## W<sub>12</sub>SiB<sub>6</sub> (Im-3)
r²SCAN results
real permittivity ε′ at 633 nm: 4.3
ε<sub>2</sub> at 633 nm: 26